First-principles data

Pca2_1 ZrO2 (001) slab in vacuum (6 cation layers), polarized along c, with OH⁻ and H⁺ bound to the positive and negative surfaces respectively, each at a coverage of 1 per 27 Å² / HSE06 on r2SCAN+rVV10 geometries (remark: not checked against measurements; sensitive to the arrangement of H; the k-mesh can miss a band edge) / surface ionization energy at the positive end of the polarization: 7.21 eV / ionisation energy I of the surface with negative bound charge: 7.19 eV / electron affinity E_vac − EC on the side with positive bound polarization charge: 2.36 eV / electron affinity of the negative polar surface: 2.34 eV / calculated energy gap (counting any surface states): 4.85 eV
Pca2_1 HfO2 (101) slab in vacuum (8 cation layers), polar axis [001], no adsorbates / HSE06 on r2SCAN+rVV10 geometries (remark: not checked against measurements; it may have no barrier to the lower form; only metastable; the k-mesh can miss a band edge) / surface ionization energy at the positive end of the polarization: 4.70 eV / ionisation energy I of the surface with negative bound charge: 7.47 eV / electron affinity E_vac − EC on the side with positive bound polarization charge: 1.66 eV / electron affinity of the negative polar surface: 4.43 eV / calculated energy gap (counting any surface states): 3.04 eV
Pca2_1 Hf0.5Zr0.5O2 (011) slab in vacuum (8 cation layers), spontaneous polarization along c, Hf and Zr on alternating atomic planes, positive surface decorated with F⁻ and negative surface with H⁺, each at 1 per 37 Å² / r2SCAN+rVV10 (remark: not checked against measurements; sensitive to the arrangement of H; the k-mesh can miss a band edge) / surface ionization energy at the positive end of the polarization: 8.28 eV / ionisation energy I of the surface with negative bound charge: 5.80 eV / electron affinity E_vac − EC on the side with positive bound polarization charge: 4.29 eV / electron affinity of the negative polar surface: 1.80 eV / calculated energy gap (counting any surface states): 4.00 eV